DFT results

LDA+U predicts that CsRbVF<sub>2</sub>Br<sub>4</sub> [I-4m2] (remark: doubtful: it includes the strain energy of another functional's geometry) has an energy of mixing from Rb2VF2Br4 and Cs2VF2Br4 in the I4/mmm structure of 4.231 meV/atom.